Computed values

Compound; Space group; Theory; Upper edge of the PBEsol phonon spectrum [1/cm]; Most negative phonon frequency (PBEsol, 0 if no imaginary modes) [1/cm]; Lowest Γ-point optical phonon frequency (PBEsol, negative if imaginary) [1/cm]
Li4NpO5; I4/m; PBEsol, harmonic; 741; 0; 195